DFT results

Q: What does HSE06-D3(BJ)//r2SCAN+rVV10 give for the reaction Si-O-H* + LaCp3 → Si-O-La(C5H5)2* + CpH (next cycle's ligand exchange; following O-H* + SiCl4 → O-SiCl3* + HCl and then O-SiCl3* + H2O → O-SiCl2(OH)* + HCl and then O-SiCl2(OH)* + H2O → O-SiCl(OH)2* + HCl and then O-SiCl(OH)2* + H2O → O-Si(OH)3* + HCl; the grafted Si is bonded to one O of the surface) on hydroxylated α-cristobalite SiO2(101) (single silanols, 4.9 OH/nm²) (1.63 nm² surface cell) (remark: not checked against measurements)?
A: The adsorption energy prior to reaction (negative values indicate binding) is -1.47 eV, the E(separated products) − E(separated reactants) is -0.48 eV, the E_rxn at the preferred site among those considered (non-interacting reactants to non-interacting products) is -1.02 eV, the pre-desorption reaction energy E_rxn (vs. separated reactants) is -1.19 eV and the desorption energy E_des of the gaseous product is 0.71 eV.

Q: What does HSE06-D3(BJ)//r2SCAN+rVV10 give for the etch step (*Ge)3Ge(CH3) + HF(g) → (*Ge)2GeF(CH3) + *GeH (HF breaking the Ge-Ge back bond) on Ge(111) with one H bonded to every outermost Ge atom (surface unit cell of 1.25 nm²) (remark: not checked against measurements)?
A: The pre-reaction adsorption energy, negative for a bound state is -0.16 eV and the energy of the product relative to the separated reactants is 0.75 eV.